Calculated properties

In substituting for Ti (InTi) in intermetallic TiRh$_{3}$ (Pm$\bar{3}$m) (sublattice concentration 1/8) was studied in SevenNet-l3i5 (machine-learned potential), where its substitutional energy equals 1.38 eV.

Within MACE-MPA-0 (machine-learned potential), Co substituting for Cr in WMo3CrC5 (Amm2) (1 in 5) is found to have a substitutional energy of 1.02 eV.

Ti substituting for Sc (TiSc) in strontium scandium antimonide SrScSb (I4/mmm) (sublattice concentration 1/10) was studied in r2SCAN (remark: doubtful: the cells may be in different spin or electronic states, so their differences needn't come from the stated change), where its substitutional energy equals -0.50 eV.

Within PBEsol, Pb substituting for Ge (PbGe) in α-PbO2-type GeO$_{2}$ (sublattice concentration 1/8) is found to have a substitutional energy of 3.50 eV.